Calculated properties

At the r²SCAN ΔSCF on r²SCAN+rVV10 geometries level, a C atom (in C11H21O2; bonded to 2 C and O) of reacted 2,2,6,6-tetramethyl-3,5-heptanedione (enol) (turned into C11H21O2 (with H from the slab, on Si)) on H/Si(100)-(2×1) (1 ML, one H per dimer atom) (surface concentration Γ = 0.42 nm⁻²) (remark: not checked against measurements; other products may be lower) shows a core-level C 1s binding-energy shift (relative to C bonded to O and 2 C in gaseous Hthd, 1.32, 1.37 and 1.51 Å from its heavy neighbours) of -1.75 eV, an initial-state part of the C 1s shift (relative to C bonded to O and 2 C in gaseous Hthd, 1.32, 1.37 and 1.51 Å from its heavy neighbours) of -0.67 eV and a final-state (screening) part of the C 1s shift (relative to C bonded to O and 2 C in gaseous Hthd, 1.32, 1.37 and 1.51 Å from its heavy neighbours) of -1.08 eV.

At the rev-vdW-DF2 on r²SCAN+rVV10 geometries level, one Ne atom in amorphous-phase TiO₂ (energetically preferred site in one glass model, centered 2.33 Å from the nearest atom of the unperturbed network, closest approach Ne–O at 2.44 Å) (remark: not checked against measurements; a learned potential made the glass) shows an incorporation energy E_inc (free-gas reference, negative means bound) of 0.35 eV.

At the r²SCAN ΔSCF level, an O atom (of a hydroxyl; neighbours In at 2.07 Å (which has 6 O), In at 2.11 Å (6 O); H at 0.977 Å; 0.98 Å from the defect) at an O vacancy holding two H (charge +2; as one H on metal and a hydroxyl; the missing O was bonded to 2 Ga and 2 Zn; nearest metals Ga at 1.8 Å, Ga at 1.9 Å, Zn at 2.6 Å, Zn at 3.4 Å and Zn at 3.6 Å) in low-density amorphous InGaZnO₄ (5.24 g/cm³) (remark: a learned potential made the glass; includes a lasting rearrangement of the glass; without the cell's charged background, about 0.2 eV higher per unit of positive charge) shows a core-electron binding energy shift ΔCEBE of O 1s from the O mean in the defect-free film of 0.87 eV.

According to rev-vdW-DF2//r²SCAN+rVV10, the etch step *WOF3 + *F → WOF4(g) (the W is an adatom, and takes F from the terrace) on W(110) with 0.9 F/nm² on the terrace (1.13 nm² supercell) (remark: not checked against measurements; a higher saddle may lie on the way) has an activation barrier of 0.83 eV, a reverse activation barrier relative to the adsorbed products of 0.17 eV and an Ea,overall (largest rise from any state to a later one, incl. desorption) of 3.47 eV.

At the r2SCAN level, B on Ga's site next to Zn on Ga's site in wurtzite GaN [P63mc] (charge -1, C1 symmetry) shows a length of the shortest B–N bond at the defect center of 1.601 angstrom and a net μ_spin of 0 Bohr magnetons.

According to binary-encounter-Bethe (BEB) theory on Hartree-Fock orbitals with an ωB97M-V threshold, gaseous Ti(NEtMe)3 (name: tris(ethylmethylamido)titanium) (remark: not checked against measurements; Hartree-Fock's electronic state may differ from DFT's) has a Maxwellian electron-impact ionization rate coefficient at Te = 2 eV of 1.5e-15 m³/s, a Maxwellian electron-impact ionization rate coefficient at Te = 3 eV of 8.6e-15 m³/s, a Maxwellian electron-impact ionization rate coefficient at Te = 5 eV of 4.7e-14 m³/s and a Maxwellian electron-impact ionization rate coefficient at Te = 10 eV of 2.4e-13 m³/s.

At the PBEsol ΔSCF on r²SCAN+rVV10 geometries level, a Si atom (bonded to 3 H and N; one of 2 alike) of intact adsorbed trisilylamine on pristine MgO(100) (surface concentration Γ = 0.71 nm⁻²) (remark: its lab check passed, but had no case like this; at best metastable, as a reacted form is lower) shows a BE(Si 2p3/2) relative to E_vac of the surface prior to adsorption (single-line experimental calibration) of 105.52 eV.

At the r²SCAN+rVV10 level, one Ne atom in fluorosilicate glass (SiOF) with 7% F (modelled as Si36F8O68) (at one cell's bottleneck, centred 2.44 Å from the nearest atom of the undisturbed glass, closest contact Ne to F 2.61 Å, at the transition state) (remark: the glass is a bond-switching model; the top is approximate, as no saddle converged) shows a Bader charge on Ne of -0.02 e, a largest single-atom displacement of the glass network of 0.17 angstrom and a strain energy of the glass network of 0.02 eV.

At the r²SCAN+rVV10//rev-vdW-DF2 level, the reaction Al(N(CH3)2)2(acac)* → Al(N(CH3)2)2* + acac* on Al/Ir-terminated IrAl(110) (acac: acetylacetonate) (remark: this method puts whole depositions too far uphill) shows a reaction energy with each species adsorbed separately of 0.36 eV.

At the ωB97M-V//ωB97X-D3(BJ) level, the gas-phase dissociative ionization e⁻ + InMe(OMe) → In(OMe) + CH3⁺ + 2 e⁻ (remark: not checked against measurements) shows a reaction threshold energy from thermochemistry at 0 K of 10.39 eV.

According to ωB97M-V//ωB97X-D3(BJ), the gas-phase dissociative electron attachment e⁻ + SiMe2F2 → SiMeF2 + CH3⁻ (remark: not checked against measurements) has a reaction threshold energy from thermochemistry at 0 K of 4.20 eV.

According to ωB97M-V//ωB97X-D3(BJ), the gas-phase dissociation TiF2(NMe2)2⁻ → TiF(NMe2)2 + F⁻ (remark: not checked against measurements) has a 0 K dissociation energy of 3.57 eV.

At the transition-state theory on r²SCAN+rVV10 level, H2 adsorbed on TiN(111) slab with F adatoms filling all the positions that would continue the N sublattice (surface cell area 0.93 nm²) (remark: not checked against measurements) shows a log10 A (s⁻¹), molecular desorption, 250 °C of 11.3, a log10 of the molecular desorption rate constant in s⁻¹ at 150 °C of 11.9, a log10 of the molecular desorption rate constant in s⁻¹ at 250 °C of 11.8, a log10 of the molecular desorption rate constant in s⁻¹ at 350 °C of 11.7 and a log10 of the molecular desorption rate constant in s⁻¹ at 450 °C of 11.6.

According to r²SCAN with semicore states, an In atom (bonded to 5 O at 2.08 to 2.33 Å) in amorphous oxide with a metal composition of In:Ga:Zn = 2:2:1 (quenched, defect-free, sample ID 4) (remark: such values missed their lab check, which had only other elements; a learned potential made the glass; the sign means little, as η is near 1) has a ¹¹⁵In NQCC (C_Q) of -207 MHz.

At the LDA on r²SCAN+rVV10 geometries level, a free-standing (011) film of 8 cation layers cut from polar orthorhombic (Pca21) Hf0.5Zr0.5O2 (polar axis c, Hf and Zr in alternate planes, 1×2 cell, with 3 × (OH⁻ added on the positive face and H⁺ added on the negative face) per 75 Å² cell) (remark: not checked against measurements) shows an energy of the uncleaved crystal above the bulk monoclinic phase (space group P21/c) of 43.3 meV per cation.

According to r2SCAN, an O atom (bonded to 2 Ga and 2 Zn; 2.63 Å from the defect) at an O vacancy holding one H (charge +1; as H on metal; the missing O was bonded to 1 In, 1 Ga and 2 Zn; nearest metals Ga at 1.9 Å, Zn at 2.0 Å, Zn at 2.4 Å, In at 2.8 Å and Zn at 3.6 Å) in amorphous In-Ga-Zn oxide (In:Ga:Zn = 1:3:6) (remark: such values missed their lab check; a learned potential made the glass) has an oxygen-17 quadrupolar coupling C_Q of -3.09 MHz and a quadrupolar asymmetry parameter ηQ of 0.63.